Sc2InAl3N6 (space group P3m1) by r2SCAN+rVV10 => CBM effective mass 0.56 m₀
HfN2O6F2 (space group P-3m1) by rVV10 => CBM effective mass 0.89 m₀
KAgTe (space group P4/nmm) by PBEsol => CBM effective mass 0.12 m₀
BaSrMgTe3 (space group Cmcm) by PBEsol => CBM effective mass 0.39 m₀
YAlCO (space group P63mc) by vdW-DF2 => CBM effective mass 0.54 m₀
HgAlInSe4 (space group I-4) by r2SCAN => CBM effective mass 0.15 m₀
YBiO2Se (space group Cmcm) by mBEEF => CBM effective mass 0.65 m₀
Na2Al2Se3S (space group P1) by PBEsol => CBM effective mass 0.22 m₀
HfAs2O6F2 (space group P-3m1) by rVV10 => CBM effective mass 0.49 m₀
Zn3SeTe2 (space group Cc) by PBEsol => CBM effective mass 0.08 m₀
MgAlGaSnAs4 (space group I-4) by r2SCAN+D3(BJ) => CBM effective mass 0.10 m₀
MgCu2SiS2Se2 (space group Fmm2) by r2SCAN => CBM effective mass 0.23 m₀
Cs3Ag3P2 (space group R-3m) by PBEsol (remark: doubtful) => CBM effective mass 0.31 m₀
Rb2SeBr4I2 (space group C2/m) by PBEsol => CBM effective mass 0.31 m₀
Be2PN3 (space group Cmc21) by PBEsol => CBM effective mass 0.56 m₀
Al2Cu2S2TeSe (space group Cm) by r2SCAN+SOC => CBM effective mass 0.40 m₀
Ga4NAs2Sb (space group I-42m) by r2SCAN => CBM effective mass 0.05 m₀
BaPbS2 (space group Pm) by r2SCAN => CBM effective mass 0.33 m₀
PbMgC2O6 (space group R-3) by r2SCAN (remark: doubtful) => CBM effective mass 1.41 m₀
YRhTe (space group F-43m) by PBEsol => CBM effective mass 0.12 m₀
BaMgN12 (space group F222) by LDA => CBM effective mass 0.73 m₀
Ba2SrMgS4 (space group Cmmm) by WC => CBM effective mass 0.25 m₀
PdSnSe3 (space group C2/m) by rVV10 => CBM effective mass 0.28 m₀
Ca5SSe4 (space group Immm) by r2SCAN (remark: doubtful) => CBM effective mass 0.41 m₀
BaSrAl4O8 (space group P-31m) by r2SCAN => CBM effective mass 0.41 m₀
CaYAgTe3 (space group Cmcm) by PBEsol => CBM effective mass 0.58 m₀
Cs3KRb2Au3I3 (space group Cm) by MS-B86bl (remark: doubtful) => CBM effective mass 0.61 m₀
SrPbO2 (space group Pmc21) by r2SCAN+rVV10 => CBM effective mass 0.36 m₀
RbAgTl2BrCl3 (space group Pm) by EV93 => CBM effective mass 0.43 m₀
Ba3Bi2Se6 (space group R-3m) by mTASK => CBM effective mass 0.53 m₀
In3Ga3S3TeSe2 (space group P31m) by r2SCAN+D3(BJ) => CBM effective mass 0.18 m₀
Ba2Sr2As2O (space group I4/mmm) by r2SCAN => CBM effective mass 0.25 m₀